Calculated properties

VSn$_{2}$ (I4/mcm, No. 140), (100) face, 10.0 Å slab; r2SCAN; specific surface energy: 1.59 J/m2
ZrAuGa (P6$_{3}$mc, No. 186), (11$\bar{2}$0) face, 6.5 Å slab; AM05 (remark: doubtful: it includes the strain energy of another functional's geometry); specific surface energy: 1.94 J/m2
HfZrMoIr (F$\bar{4}$3m, No. 216), (110) face, 9.2 Å slab; PBEsol; specific surface energy: 2.49 J/m2
Sr$_{2}$La$_{4}$Sn$_{3}$O$_{2}$ (I4/mmm, No. 139), (101) face, 14.5 Å slab; vdW-DF-C09 (remark: doubtful: it includes the strain energy of another functional's geometry); specific surface energy: 0.97 J/m2